First-principles data

rhombohedral Ba$_{2}$ClSb [R$\bar{3}$m] by HSE => calculated bandgap energy 1.4 eV